- titanium copper nitride Ti₄CuN₂ (#63): r²SCAN formation energy -1.25 eV atom⁻¹
- Hf6Os7Al16 (Fm-3m), (310) surface: r²SCAN (remark: perhaps lowered by a distortion) E_surf 2.10 J/m²